DFT results

Within PBEsol on r2SCAN+rVV10 geometries, a free-standing (110) film of 18 cation layers cut from anatase (I41/amd) TiO2 (bare) (remark: not checked against measurements) is found to have a surface energy (mean of both faces) of 1.2 J/m2 and a magnitude of the difference between its faces' vacuum levels of 0.00 eV.